When Si-site Co (Co_Si) in non-crystalline O-Hf-Si (16.7 at.% Hf and 16.7 at.% Si, balance O) (averaged over sites) is calculated with hybrid DFT (HSE06) (remark: this method missed its lab check; a learned potential made the glass; only 3 of 6 sites gave a value; often inside a band), the unrelaxed charge transition level from E_VBM, -2 → -3 in the -2 geometry is 6.36 eV and the -2 → -3 charge transition level below the conduction band bottom, atoms fixed in the relaxed structure of charge state -2 is -0.40 eV. We ran hybrid DFT (HSE06) on O-site Cl (Cl_O) in non-crystalline O-Zr (33.3 at.% Zr, balance O) (averaged over sites) (remark: this method missed its lab check; a learned potential made the glass; only 2 of 6 sites gave a value) and found that its unrelaxed charge transition level from E_VBM, 0 → +1 in the 0 geometry is 3.45 eV and its 0 → +1 charge transition level below the conduction band bottom, atoms fixed in the relaxed structure of charge state 0 is 1.67 eV. We ran hybrid DFT (HSE06) on O-site Se (Se_O) in non-crystalline O-Al-Hf (25 at.% Al and 12.5 at.% Hf, balance O) (averaged over sites) (remark: this method missed its lab check; a learned potential made the glass) and found that its unrelaxed charge transition level from E_VBM, 0 → +1 in the 0 geometry is 0.72 eV and its 0 → +1 charge transition level below the conduction band bottom, atoms fixed in the relaxed structure of charge state 0 is 5.01 eV. We ran hybrid DFT (HSE06) on Al-site Yb (Yb_Al) in non-crystalline Al-N (50 at.% N, balance Al) (averaged over sites) (remark: this method missed its lab check in oxides; a learned potential made the glass) and found that its unrelaxed charge transition level from E_VBM, -1 → 0 in the -1 geometry is 2.15 eV and its -1 → 0 charge transition level below the conduction band bottom, atoms fixed in the relaxed structure of charge state -1 is 1.37 eV.